Calculated properties

Within LDA, a neutral vacant Te site (Va_Te) (next to 3 Ge and 3 Sc) in Sc₂Ge₂Te₅ (P3̄m1, no. 164) (relative to the pure elements, supercell of 36 atoms) (remark: doubtful: it includes the strain energy of another functional's geometry) is found to have a formation energy of 2.78 eV.